Ni₂CaSiAs (I4mm), (100) surface plane, film thickness 4.0 Å
functional: PET-OMat-S (machine-learned potential)
surface energy per unit area: 1.0 J m⁻²

Rh₃Ru (P4/mmm), (110) surface plane, film thickness 7.5 Å
functional: DFT-PBEsol
surface energy per unit area: 3.0 J m⁻²

V₂TiN (P4/nmm), (100) surface plane, film thickness 6.0 Å
functional: hybrid DFT (HSE06)
remark: doubtful: it includes the strain energy of another functional's geometry
surface energy per unit area: 2.9 J m⁻²

NiMn₅ (P6̄2m), (101̄0) surface plane, film thickness 3.7 Å
functional: MACE-MPA-0 (machine-learned potential)
remark: doubtful
surface energy per unit area: 2.2 J m⁻²

CoZrC (P6̄2m), (101̄0) surface plane, film thickness 5.1 Å
functional: DFT-PBEsol
surface energy per unit area: 2.7 J m⁻²

CaScSe2 (R-3m), (10-10) surface, 5.7 Å film
functional: DFT-PBEsol
surface energy per unit area: 1.1 J m⁻²

Ca₂SrTe₃ (Immm), (001) surface plane, film thickness 20.4 Å
functional: PET-OMat-S+D3(BJ) (machine-learned potential)
surface energy per unit area: 0.9 J m⁻²

CdPb₃S₂Se₂ (R3̄m), (112̄0) surface plane, film thickness 6.2 Å
functional: hybrid DFT (HSE06)
surface energy per unit area: 0.4 J m⁻²

orthorhombic perovskite RhSmO₃, (001) surface plane, film thickness 5.3 Å
functional: DFT-PBEsol
surface energy per unit area: 1.4 J m⁻²

In₂Ta₃Se₆ (R32), (101̄1) surface plane, film thickness 10.1 Å
functional: hybrid DFT (HSE06)
remark: doubtful: it includes the strain energy of another functional's geometry
surface energy per unit area: 0.9 J m⁻²

PdAu2Al6 (Immm), (100) surface, 4.2 Å film
functional: r2SCAN+SOC
surface energy per unit area: 1.3 J m⁻²

Cu₅CsSe₃ (Pmma), (100) surface plane, film thickness 5.0 Å
functional: DFT (r2SCAN)
surface energy per unit area: 0.4 J m⁻²